Simulation summary

brookite (TiO2), +0.75% (001) biaxial strain by r²SCAN -> mean electron effective mass 1.43 electron masses [observed: unstrained TiO2 (anatase, I41/amd): electron mass = 1 m_e (single crystal)]
Pb5HgSeTe5 (P3m1) by PBEsol -> mean electron effective mass 0.16 electron masses
ordered Cs1.5Rb0.5S (P-4m2, #115) by PBEsol -> mean electron effective mass 0.34 electron masses
C12H12N2S2 (P-1, #2), pressure: 3 GPa by rVV10 -> mean electron effective mass 1.16 electron masses
KNaTl2Cl8 (I-4) by PBEsol -> mean electron effective mass 0.52 electron masses
chrysene (C18H12), pressure: 1 GPa by LDA -> mean electron effective mass 1.15 electron masses
ZnNaAsO4 (I-4, #82) by HSE06 -> mean electron effective mass 0.44 electron masses
NbRb3Se2Te2 (Fmm2, #42) by optB88-vdW -> mean electron effective mass 0.87 electron masses
ordered Ga0.25Al0.75N (C2/m, #12) by r²SCAN -> mean electron effective mass 0.40 electron masses
C7H5N (Pc, #7) by HSE06+D3 -> mean electron effective mass 2.12 electron masses
BiCuO2 (Pma2, #28) by rev-vdW-DF2 (remark: doubtful) -> mean electron effective mass 0.61 electron masses
Na2AlH5 (P4/mmm) by r2SCAN+SOC -> mean electron effective mass 0.45 electron masses
Pb3BaS4 (Cmmm, #65) by AM05 (remark: doubtful) -> mean electron effective mass 0.18 electron masses
C16H4F10N4 (P-1, #2), pressure: 4 GPa by rVV10 -> mean electron effective mass 2.26 electron masses
SiGe (P-6m2), +0.75% biaxial strain in the (10-10) plane by GLLB-SC -> mean electron effective mass 0.33 electron masses
Cd6Pb2Se7S (Cm, #8) by r²SCAN (remark: doubtful: the gap is so narrow that the bands may be inverted) -> mean electron effective mass 0.22 electron masses
BaAg2TiSSe3 (Cm) by r²SCAN -> mean electron effective mass 0.75 electron masses
AlCu2BS4 (Aem2, #39) by PBEsol -> mean electron effective mass 0.51 electron masses
C34H44 (P-1, #2), pressure: 3 GPa by r2SCAN+rVV10 -> mean electron effective mass 2.15 electron masses
NiN4H6O4 (C2/m, #12) by rev-vdW-DF2 -> mean electron effective mass 2.35 electron masses
ScOBr (C2/m) by SCAN+rVV10 -> mean electron effective mass 2.48 electron masses
Sn2ZrHfS8 (C2/m, #12), +2.4% (001) biaxial strain by r²SCAN -> mean electron effective mass 0.22 electron masses
TlHF2 (R-3m, #166) by N12 -> mean electron effective mass 0.64 electron masses
C26H10N4Se4 (P-1), on the lattice of C26H10N4S4 by rVV10 (remark: doubtful: the gap is so narrow that the bands may be inverted) -> mean electron effective mass 1.08 electron masses
BiSbOTe2 (Cmc21) by EV93 -> mean electron effective mass 0.18 electron masses
IrCaNaH6 (P4/nmm, #129), +1.6% (001) biaxial strain by MS-B86bl -> mean electron effective mass 0.58 electron masses
IrTeBr (P3m1, #156) by r2SCAN+rVV10 -> mean electron effective mass 1.04 electron masses
RbLiWO4 (P31c) by vdW-DF-cx -> mean electron effective mass 0.60 electron masses
GeBr4 (I-42m, #121), pressure: 4.5 GPa by LDA -> mean electron effective mass 0.74 electron masses
Zn4MgS4Te (I-4m2, #119) by MS2 -> mean electron effective mass 0.19 electron masses
AgCuBi2O2Se2 (P-4m2) by r²SCAN -> mean electron effective mass 0.19 electron masses
3R-CuCNS by PBEsol -> mean electron effective mass 1.37 electron masses